Calculated properties

DFT (r2SCAN) run on Mg2Ir4In2B (I4/mmm) finished: quadrupole coupling size (Ir) = 479 MHz, highest NQR line (Ir) = 254 MHz
r2SCAN + spin-orbit coupling run on orthorhombic GaNi5Pt6 (Cmmm) finished: orbital moments (spins along a, Ga) = -0.003 μB, orbital moments (spins along b, Ga) = -0.005 μB
r2SCAN+rVV10 run on La6ZnBi2 (P-62m) finished: field gradient Vzz (Zn) = -1.85 ×10²¹ V/m², field gradient's asymmetry (Zn) = 0.00, quadrupole coupling size (Zn) = 5.47 MHz, highest NQR line (Zn) = 1.64 MHz, field gradient Vzz (Bi) = 0.24 ×10²¹ V/m², field gradient's asymmetry (Bi) = 0.00
DFT (r2SCAN) run on Ruddlesden-Popper Ba2O4Zr (I4/mmm) finished: electron polaron mass = 1.4 m_e, hole polaron mass = 7.2 m_e
DFT (r2SCAN) run on tetragonal AlAu2Cu4 (I4/mmm), 197Au Mössbauer spectroscopy finished: quadrupole splitting (Au) = 1.92 mm/s, field gradient Vzz (Au) = 17.7 ×10²¹ V/m², field gradient's asymmetry (Au) = 0.34
r2SCAN+rVV10 with HSE06 band edges run on rhombohedral Se2Te (R-3m), V_Te, in the growth that favours it most (remark: further charges may be stable) finished: formation energy with Fermi level in mid gap = 1.22 eV
DFT (r2SCAN) run on tetragonal AgAu2Ge (P4/mmm) finished: field gradient Vzz (Au) = -17.1 ×10²¹ V/m², field gradient's asymmetry (Au) = 0.00, quadrupole coupling size (Au) = 227 MHz, highest NQR line (Au) = 113 MHz
r2SCAN+rVV10 run on orthorhombic ordered RbAuSe0.5S0.5 (Amm2), 197Au Mössbauer spectroscopy finished: quadrupole splitting (Au) = -5.50 mm/s, field gradient Vzz (Au) = -51.8 ×10²¹ V/m², field gradient's asymmetry (Au) = 0.09
r2SCAN + spin-orbit coupling run on hexagonal Rh9Si2Sn3Y3 (P-62m), CB electrons (remark: The undoped crystal's own electrons and holes change the coefficient by 10 μV/K or more up to 10²¹ per cm³ at 300 K, up to 10²¹ at 600 K and up to 10²¹ at 900 K, and the second set's often at heavier doping and lower temperature too. Those values hang on the overlap, and on giving electrons and holes the same relaxation time. HSE06 gives these bands no gap) finished: Seebeck coefficient at 300 K (doping 1e+18 per cm³) = -6 μV/K, Seebeck coefficient at 300 K (doping 1e+20 per cm³) = -8 μV/K
r2SCAN+rVV10 run on R-3c TeO3(10-11) on P2/c NiWO4(010) finished: work of separation = 1.37 J/m²
DFT (r2SCAN) run on cubic diamond (carbon), (P_C + As_C) complex (remark: As_C–P_C(0) is lower with its parts further apart) finished: binding energy (positive if they attract) (As_C(0) + P_C(0) → As_C–P_C(0)) = -0.07 eV
r2SCAN+rVV10 run on orthorhombic LaYO3 (001) covered by tetragonal CdZnTe2 (100) [zincblende (110)] finished: interface dipole = 1.13 eV
r2SCAN+rVV10 and r2SCAN run on MgZnTe2 (Cm) finished: hole polaron mass = 1.0 m_e
DFT (r2SCAN) run on orthorhombic CrIr2Ni5 (Pbam) finished: quadrupole coupling size (Ir) = 101 MHz, highest NQR line (Ir) = 56.7 MHz
DFT (r2SCAN) run on tetragonal Ge2LaPtRu (P4/nmm) finished: field gradient Vzz (La) = -0.55 ×10²¹ V/m², quadrupole coupling size (La) = 2.71 MHz, highest NQR line (La) = 0.582 MHz
r2SCAN + spin-orbit coupling run on tetragonal GaNi14Si (P4/mmm) finished: magnetic anisotropy constant = 0.19 MJ/m³, magnetic anisotropy energy = 0.017 meV per magnetic atom, magnetic anisotropy field = 0.87 T, magnetic hardness parameter = 0.88, bound on the energy product = 63 kJ/m³
r2SCAN+rVV10 run on triclinic Cl6HgRb2Zn2 (P-1) finished: quadrupole coupling size (Hg) = 51.6 MHz, highest NQR line (Hg) = 28.6 MHz
DD-RSH-CAM run on zinc aluminate spinel (Fd-3m), Li_Zn (remark: further charges may be stable) finished: transition level above valence band (+1/0) = 1.42 eV, transition level below conduction band (+1/0) = 6.49 eV
r2SCAN with HSE06 band edges run on orthorhombic barium digermanate (Cmce), Sb_Ge, site 8f at 0 0.17 0.82, in the growth that favours it most (remark: further charges may be stable) finished: formation energy with Fermi level in mid gap = -0.58 eV
DFT (r2SCAN) run on tetragonal VZr (P4/nmm) (remark: The state that began with all its spins parallel has lost its moments, and lies 73 meV per spin above this order in r2SCAN, which is far less than parallel spins do in the model. So its spins don't follow the model, and none of these values can be relied on) finished: Neel temperature = 468 K, mean field temperature = 975 K, Curie Weiss temperature = -1500 K, magnon bandwidth = 229 meV, fastest magnon speed = 48 km/s
DFT (r2SCAN) run on TaN/diamond (100) stack finished: interface energy = 3.67 J/m²
DFT (r2SCAN) run on hexagonal Mg3Pd2PtSc3 (P-62m) finished: field gradient Vzz (Pt) = 13.5 ×10²¹ V/m², field gradient's asymmetry (Pt) = 0.00
HSE06 + spin-orbit coupling run on monoclinic CuNb13O33 (C2/m) finished: undoped Seebeck coefficient (900 K) = -765 μV/K
r2SCAN + spin-orbit coupling run on orthorhombic cobalt monophosphide (Pnma) finished: magnetic anisotropy constant = 0.015 MJ/m³, magnetic anisotropy energy = 0.0022 meV per magnetic atom